First-principles data

* Cu7Au in Fm-3m: HSE06 DOS within ~0.2 eV of EF 0.252 states/eV per atom
* Ru3Nb in Pmm2: r2SCAN+SOC DOS within ~0.2 eV of EF 0.987 states/eV per atom, Fermi-surface average of vF 3.847 10⁵ m/s, energy per atom referenced to the P63/mmc structure 61.44 meV/atom
* PtCu in P4/nmm: PBEsol DOS within ~0.2 eV of EF 0.824 states/eV per atom, Fermi-surface average of vF 4.242 10⁵ m/s
* CV2 in P-3m1, +1% [0001] uniaxial strain: PBEsol DOS within ~0.2 eV of EF 0.513 states/eV per atom, Fermi-surface average of vF 2.090 10⁵ m/s, energy relative to the unstrained structure 1.344 meV/atom, uniaxial normal stress (compression negative) 4.240 GPa
* PdPtHfZn in F-43m, same cell size and shape as MgHfPtPd: optB88-vdW DOS within ~0.2 eV of EF 0.529 states/eV per atom, Fermi-surface average of vF 5.778 10⁵ m/s
* Zr2SSeTe2 in P3m1, +1% [11-20] uniaxial strain: LDA DOS within ~0.2 eV of EF 0.222 states/eV per atom
* Ni3La2Ge in P-6m2, (0001) in-plane biaxial strain of -1%: PBEsol DOS within ~0.2 eV of EF 0.694 states/eV per atom, energy relative to the unstrained structure 2.208 meV/atom, average in-plane stress (σxx + σyy)/2 (tensile > 0) -1.885 GPa
* ScNbRuFe in F-43m: AM05 DOS within ~0.2 eV of EF 0.269 states/eV per atom, Fermi-surface average of vF 3.158 10⁵ m/s
* BiNiTe in Pmn21: BEEF-vdW DOS within ~0.2 eV of EF 0.646 states/eV per atom
* AuNbB in P-62m: LDA DOS within ~0.2 eV of EF 0.712 states/eV per atom
* AlCoIrZr in F-43m: mBEEF DOS within ~0.2 eV of EF 0.255 states/eV per atom, Fermi-surface average of vF 5.015 10⁵ m/s, degree of spin polarisation around EF 99.88 %, largest on-site spin moment 1.352 Bohr magnetons
* Ni4PdCo in P3m1, +2.4% [11-20] uniaxial strain, lateral dimensions fixed: HISS (remark: doubtful: the cell isn't fully relaxed) DOS within ~0.2 eV of EF 0.280 states/eV per atom, degree of spin polarisation around EF -21.06 %, largest on-site spin moment 1.974 Bohr magnetons, energy relative to the unstrained structure -49.18 meV/atom, uniaxial normal stress (compression negative) 4.926 GPa
* GaIn3As4 in P-3m1, +3% shear strain between [1-100] and [0001]: PBEsol (remark: doubtful) DOS within ~0.2 eV of EF 0.417 states/eV per atom
* InPt6Si in P4/mmm: HISS+SOC DOS within ~0.2 eV of EF 0.321 states/eV per atom
* Y4Lu in I4/m, same cell size and shape as LaY4: PBEsol DOS within ~0.2 eV of EF 1.584 states/eV per atom, directionally averaged bare plasma frequency 3.704 eV, in-plane Drude plasma frequency 3.528 eV, c-axis Drude plasma frequency 4.032 eV, direction-averaged ρλ 12.04 10⁻¹⁶ Ω m², ρλ perpendicular to the c-axis 13.21 10⁻¹⁶ Ω m²
* CuBa2SeO6 in Fm-3m: PBEsol+SOC (remark: doubtful) DOS within ~0.2 eV of EF 0.642 states/eV per atom, largest on-site spin moment 0.002 Bohr magnetons
* MnCu2Al in Fm-3m, on the lattice of MnNi2Al: r2SCAN+SOC DOS within ~0.2 eV of EF 0.280 states/eV per atom, largest on-site spin moment 3.673 Bohr magnetons, largest magnitude of the atomic orbital moment μL 0.004 Bohr magnetons; vs experiment: unstrained MnCu2Al (Heusler, Fm-3m): ordered moment = 4 μB (for Mn)
* CuTi in Pmma: PBEsol DOS within ~0.2 eV of EF 1.066 states/eV per atom, Fermi-surface average of vF 2.836 10⁵ m/s, degree of spin polarisation around EF 1.41 %, shear modulus (VRH average) 48.28 GPa, E_VRH 130.1 GPa, largest on-site spin moment 0.184 Bohr magnetons; vs experiment: CuTi (amorphous): Young's modulus = 96.7 GPa (293 K)
* TiAgZn2 in Fm-3m, on the lattice of ZrAgZn2: WC DOS within ~0.2 eV of EF 0.692 states/eV per atom, Fermi-surface average of vF 3.096 10⁵ m/s
* Li2PtSc in P4/mmm, pressure: 10 GPa: AM05 DOS within ~0.2 eV of EF 0.548 states/eV per atom, Fermi-surface average of vF 4.350 10⁵ m/s
* Al4Cu2Ag in I4/mmm: HSE06 DOS within ~0.2 eV of EF 0.256 states/eV per atom
* AlW in P4/nmm: LDA DOS within ~0.2 eV of EF 0.476 states/eV per atom, Fermi-surface average of vF 4.589 10⁵ m/s
* Ga2Ti3HfN2 in P3m1, same cell size and shape as HfV3Ga2N2: LDA DOS within ~0.2 eV of EF 0.342 states/eV per atom
* ZnCuY2As2O2 in P-4m2, (110) in-plane biaxial strain of +2.4%: vdW-DF3-opt2 DOS within ~0.2 eV of EF 0.181 states/eV per atom